Simulation summary

[scalar-relativistic Hartree-Fock] carbon–molybdenum neutral-atom pair in isolation, lowest electronic state found, spin-unrestricted (remark: unlike r2SCAN's): net number of unpaired spins (0.6 Å apart) = 2, net number of unpaired spins (0.8 Å apart) = 4, net number of unpaired spins (0.9 Å apart) = 4
[scalar-relativistic r²SCAN] copper–palladium neutral-atom pair in isolation, lowest electronic state found, spin-unrestricted: net number of unpaired spins (2.2 Å apart) = 1
[scalar-relativistic LDA] osmium–gold neutral-atom pair in isolation, lowest electronic state found, spin-unrestricted (remark: unlike r2SCAN's): net number of unpaired spins (0.7 Å apart) = 1, net number of unpaired spins (1.5 Å apart) = 1, net number of unpaired spins (2 Å apart) = 3, net number of unpaired spins (2.2 Å apart) = 3, net number of unpaired spins (2.4 Å apart) = 3
[scalar-relativistic r²SCAN] platinum–lead neutral-atom pair in isolation, lowest electronic state found, spin-unrestricted: net number of unpaired spins (1.1 Å apart) = 2, net number of unpaired spins (1.2 Å apart) = 2, net number of unpaired spins (1.3 Å apart) = 2, net number of unpaired spins (1.4 Å apart) = 2, net number of unpaired spins (1.5 Å apart) = 2, net number of unpaired spins (1.6 Å apart) = 0.00
[scalar-relativistic PBE0] an isolated pair of neutral He and Pt atoms, lowest electronic state found, spin-unrestricted (remark: unlike r2SCAN's): net number of unpaired spins (1.8 Å apart) = 0.00
[scalar-relativistic r²SCAN] an isolated pair of neutral H and Ga atoms, lowest electronic state found, spin-unrestricted: net number of unpaired spins (1.2 Å apart) = 0.00, net number of unpaired spins (1.3 Å apart) = 0.00
[scalar-relativistic Hartree-Fock] an isolated pair of neutral B and Sn atoms, lowest electronic state found, spin-unrestricted (remark: unlike r2SCAN's): net number of unpaired spins (1.6 Å apart) = 3
[scalar-relativistic r²SCAN] an isolated pair of neutral Cl and Mn atoms, lowest electronic state found, spin-unrestricted: net number of unpaired spins (1.8 Å apart) = 6, net number of unpaired spins (2 Å apart) = 6